{"compound": "PbBi₂Po₄", "space_group": "R3̄m", "system": "nanosheet, 1 layer", "method": "HISS", "computed energy gap [eV]": 0.9}